Q: What does rev-vdW-DF2 give for the dissociation of adsorbed SiCl4 into adsorbed SiCl3 and adsorbed Cl on the Si-terminated (021) surface of C49-TiSi2 (indexed with a < c < b) (remark: not checked against measurements)?
A: The reaction energy with each species adsorbed separately is -1.21 eV.